AuNi2Sn3 in #194 by SevenNet-0 (machine-learned potential) -> formation energy -0.27 eV per atom